Calculated properties

Formula  Symmetry  Method  Result
C16H34Cu2N8O2PtS4  P-1  r2SCAN+rVV10  electron effective mass along a direction 10° from [1−10] 11 m_e
Br6Sn2V  P21/c  r2SCAN+U+rVV10  electron effective mass at 5° from the c axis 0.28 m_e; conduction-band effective mass 5° off the bc-plane normal 3.1 m_e; m_e*[010] 3.6 m_e